First-principles data

DFT (r2SCAN) run on Y3Zn (space group Pnma) finished: shear modulus = 21 GPa, elastic modulus = 55 GPa